{"compound": "Pd8Sn2Sb", "space_group": "Immm", "method": "r²SCAN", "average net Bader charge per Pd atom [e]": -0.27, "average net Bader charge per Sn atom [e]": 0.81, "average net Bader charge per Sb atom [e]": 0.58}
{"compound": "Sr3SeS2", "space_group": "Immm, orthorhombic", "method": "r2SCAN+rVV10", "average net Bader charge per Sr atom [e]": 1.52, "average net Bader charge per Se atom [e]": -1.49, "average net Bader charge per S atom [e]": -1.53}
{"compound": "CsCe2CuTe4", "space_group": "Cmcm", "method": "r2SCAN+rVV10", "average net Bader charge per Cs atom [e]": 0.76, "average net Bader charge per Ce atom [e]": 1.69, "average net Bader charge per Cu atom [e]": 0.20, "average net Bader charge per Te atom [e]": -1.08}
{"compound": "KCuThSe2S", "space_group": "Cmcm, orthorhombic", "method": "r2SCAN+rVV10", "average net Bader charge per K atom [e]": 0.83, "average net Bader charge per Cu atom [e]": 0.35, "average net Bader charge per Th atom [e]": 2.24, "average net Bader charge per Se atom [e]": -1.11, "average net Bader charge per S atom [e]": -1.19}
{"compound": "η-carbide W3Mn3C", "method": "r²SCAN", "average net Bader charge per W atom [e]": 0.54, "average net Bader charge per Mn atom [e]": 0.07, "average net Bader charge per C atom [e]": -1.81}
{"compound": "RbCaHgCl5", "space_group": "C2/c, monoclinic", "method": "r2SCAN+rVV10", "average net Bader charge per Rb atom [e]": 0.88, "average net Bader charge per Ca atom [e]": 1.60, "average net Bader charge per Hg atom [e]": 0.90, "average net Bader charge per Cl atom [e]": -0.68}
{"compound": "EuGd2BeO5", "space_group": "P21/c", "method": "r²SCAN", "average net Bader charge per Eu atom [e]": 1.55, "average net Bader charge per Gd atom [e]": 2.10, "average net Bader charge per Be atom [e]": 1.74, "average net Bader charge per O atom [e]": -1.50}
{"compound": "Mn(VO)2(PO4)2", "space_group": "P2_1/c, monoclinic", "method": "r2SCAN+U", "average net Bader charge per Mn atom [e]": 1.64, "average net Bader charge per V atom [e]": 2.23, "average net Bader charge per P atom [e]": 3.90, "average net Bader charge per O atom [e]": -1.39}
{"compound": "ordered TiMnRhGe0.5Si0.5", "space_group": "P-4m2, tetragonal", "method": "r²SCAN", "average net Bader charge per Ti atom [e]": 1.38, "average net Bader charge per Mn atom [e]": -0.11, "average net Bader charge per Rh atom [e]": -1.19, "average net Bader charge per Ge atom [e]": -0.19, "average net Bader charge per Si atom [e]": 0.02}
{"compound": "EuNpO4", "space_group": "C2/c, monoclinic", "method": "r2SCAN+U", "average net Bader charge per Eu atom [e]": 2.11, "average net Bader charge per Np atom [e]": 2.71, "average net Bader charge per O atom [e]": -1.21}
{"compound": "Mg3Au2Al", "space_group": "Ibam", "method": "r²SCAN", "average net Bader charge per Mg atom [e]": 1.54, "average net Bader charge per Au atom [e]": -3.05, "average net Bader charge per Al atom [e]": 1.47}
{"compound": "Sr2CuZrSe5", "space_group": "Cmc2_1, orthorhombic", "method": "r2SCAN+rVV10", "average net Bader charge per Sr atom [e]": 1.51, "average net Bader charge per Cu atom [e]": 0.40, "average net Bader charge per Zr atom [e]": 2.04, "average net Bader charge per Se atom [e]": -1.09}
{"compound": "Ac3MnGa2O9", "space_group": "C2/m", "method": "r2SCAN+U", "average net Bader charge per Mn atom [e]": 1.82, "average net Bader charge per Ga atom [e]": 2.00, "average net Bader charge per Ac atom [e]": 2.29, "average net Bader charge per O atom [e]": -1.41}
{"compound": "Na2Cr2NpS6", "space_group": "C2/m, monoclinic", "method": "r²SCAN", "average net Bader charge per Na atom [e]": 0.87, "average net Bader charge per Cr atom [e]": 1.41, "average net Bader charge per Np atom [e]": 2.01, "average net Bader charge per S atom [e]": -1.09}
{"compound": "HgNpVI6", "space_group": "P312, trigonal", "method": "r2SCAN+U+rVV10", "average net Bader charge per Hg atom [e]": 0.01, "average net Bader charge per Np atom [e]": 1.88, "average net Bader charge per V atom [e]": 1.24, "average net Bader charge per I atom [e]": -0.52}
{"compound": "Y5IrIn4", "space_group": "P4/mmm", "method": "r²SCAN", "average net Bader charge per Y atom [e]": 1.46, "average net Bader charge per Ir atom [e]": -2.07, "average net Bader charge per In atom [e]": -1.30}
{"compound": "MgNiZn", "space_group": "I4mm", "method": "r²SCAN", "average net Bader charge per Mg atom [e]": 1.55, "average net Bader charge per Ni atom [e]": -1.11, "average net Bader charge per Zn atom [e]": -0.45}
{"compound": "C2H12Fe2N2O10P2", "space_group": "P21/c", "method": "r2SCAN+U+rVV10", "average net Bader charge per N atom [e]": -1.18, "average net Bader charge per H atom [e]": 0.39, "average net Bader charge per Fe atom [e]": 2.01, "average net Bader charge per C atom [e]": 0.31, "average net Bader charge per P atom [e]": 3.87, "average net Bader charge per O atom [e]": -1.46}
{"compound": "Sc12Ni5In", "space_group": "Immm, orthorhombic", "method": "r²SCAN", "average net Bader charge per Sc atom [e]": 1.14, "average net Bader charge per Ni atom [e]": -2.21, "average net Bader charge per In atom [e]": -2.64}
{"compound": "Ni5CuGa2", "space_group": "Pbam, orthorhombic", "method": "r²SCAN", "average net Bader charge per Ni atom [e]": -0.17, "average net Bader charge per Cu atom [e]": -0.05, "average net Bader charge per Ga atom [e]": 0.44}
{"compound": "FeIr3", "space_group": "Pmmn", "method": "r²SCAN", "average net Bader charge per Fe atom [e]": 0.84, "average net Bader charge per Ir atom [e]": -0.28}
{"compound": "La5NiAg4", "space_group": "P4/mmm, tetragonal", "method": "r²SCAN", "average net Bader charge per La atom [e]": 1.27, "average net Bader charge per Ni atom [e]": -1.34, "average net Bader charge per Ag atom [e]": -1.25}
{"compound": "K2AsTe2", "space_group": "Pnma", "method": "r2SCAN+rVV10", "average net Bader charge per K atom [e]": 0.80, "average net Bader charge per As atom [e]": -0.05, "average net Bader charge per Te atom [e]": -0.78}
{"compound": "SrCa2LaTe4", "space_group": "P2/m, monoclinic", "method": "r2SCAN+rVV10", "average net Bader charge per Sr atom [e]": 1.43, "average net Bader charge per Ca atom [e]": 1.45, "average net Bader charge per La atom [e]": 1.60, "average net Bader charge per Te atom [e]": -1.48}
{"compound": "Cs5AsS4Br2", "space_group": "Amm2, orthorhombic", "method": "r2SCAN+rVV10", "average net Bader charge per Cs atom [e]": 0.82, "average net Bader charge per As atom [e]": 1.24, "average net Bader charge per S atom [e]": -0.92, "average net Bader charge per Br atom [e]": -0.83}
{"compound": "SrB2S4", "space_group": "R-3, rhombohedral", "method": "r²SCAN", "average net Bader charge per Sr atom [e]": 1.62, "average net Bader charge per B atom [e]": 1.79, "average net Bader charge per S atom [e]": -1.30}
{"compound": "Ta6CrRu3", "space_group": "P2_1/m, monoclinic", "method": "r²SCAN", "average net Bader charge per Ta atom [e]": 0.67, "average net Bader charge per Cr atom [e]": -0.18, "average net Bader charge per Ru atom [e]": -1.27}
{"compound": "Cs3AcBi2Te6", "space_group": "C2/m, monoclinic", "method": "r2SCAN+rVV10", "average net Bader charge per Cs atom [e]": 0.75, "average net Bader charge per Bi atom [e]": 0.90, "average net Bader charge per Ac atom [e]": 1.91, "average net Bader charge per Te atom [e]": -1.00}
{"compound": "K4Ce3InSe8", "space_group": "R-3m, rhombohedral", "method": "r2SCAN+rVV10", "average net Bader charge per K atom [e]": 0.80, "average net Bader charge per Ce atom [e]": 1.82, "average net Bader charge per In atom [e]": 1.22, "average net Bader charge per Se atom [e]": -1.23}
{"compound": "LiGdPdSn", "space_group": "F-43m, cubic", "method": "r²SCAN", "average net Bader charge per Li atom [e]": 0.84, "average net Bader charge per Gd atom [e]": 1.39, "average net Bader charge per Pd atom [e]": -1.31, "average net Bader charge per Sn atom [e]": -0.92}
{"compound": "PtS2Cl6", "space_group": "P-1, triclinic", "method": "r2SCAN+rVV10", "average net Bader charge per Pt atom [e]": 0.52, "average net Bader charge per S atom [e]": 0.54, "average net Bader charge per Cl atom [e]": -0.27}
{"compound": "MgCuAl", "space_group": "Cmcm, orthorhombic", "method": "r²SCAN", "average net Bader charge per Mg atom [e]": 1.55, "average net Bader charge per Cu atom [e]": -2.20, "average net Bader charge per Al atom [e]": 0.65}